DFT results

formula  space group  case  method  least direct gap by G0W0 from HSE06 [eV]  excess of the least direct gap over the band gap by G0W0 from HSE06 [eV]
ZnScGaO4  R3m  start: HSE06  G0W0@HSE06  5.20  0.00